DFT results

Within evGW0, geikielite (MgTiO3) [R-3] (r2SCAN-optimized structure) is found to have a calculated band gap of 6.26 eV. Experimentally, it has a band gap of 3.7 eV (298 K).
tetragonal InGaAs2(001) [zincblende (100)] with a tetragonal MgSiAs2(001) overlayer, coincidence cell 2 was studied in r2SCAN+rVV10, where its work of separation equals 2.09 J/m².